Computed values

Within transition-state theory on r²SCAN+rVV10, tetrakis(dimethylamido)hafnium adsorbed on a full inhibitor layer of 1,3-diisopropylimidazol-2-ylidene (bound by IiPr → IiPr*; 1.3 per nm²), less one molecule per cell, on bare Cu(111) surface (1.48 nm² surface unit cell, gas-phase pressure of 10 Pa) (remark: not checked against measurements; with estimated vibrations) is found to have a log10 θeq of the intact molecule at 250 °C, neglecting reactions of -3.4.